{"compound": "additional Ar atom in a-Ti₃₅Al₁₅N₅₀", "system": "in one cell, at the highest saddle of the easiest endless path, with nearby atoms Ti 2.20, Al 2.32, Ti 2.33, N 2.41 Å away, without zero-point energy", "method": "RPBE on rescaled r2SCAN geometries", "remark": "not checked against measurements; a most stable site has a host atom moved to another place, and a lower one may have been missed; for H in metallic glasses such barriers are mostly above the measured ones; a learned potential made the glass", "diffusion activation energy [eV]": 3.76}
{"compound": "additional He atom in a-Ti₃₇Al₂₇C₃₆", "system": "in one cell, at the highest saddle of the easiest endless path, with nearby atoms Al 2.14, Al 2.15, Al 2.20, C 2.24, C 2.35, Ti 2.51, Ti 2.53, Ti 2.95, Ti 3.17, Ti 3.20 Å away, without zero-point energy", "method": "r2SCAN meta-GGA", "remark": "not checked against measurements; a site's energy may be too low, if the glass itself settled; a cell of the glass isn't fully settled; the settled glass's own saddles weren't calculated, which makes the barrier unsure; a most stable site has a host atom moved to another place, and a lower one may have been missed; for H in metallic glasses such barriers are mostly above the measured ones; a learned potential made the glass", "diffusion activation energy [eV]": 1.31}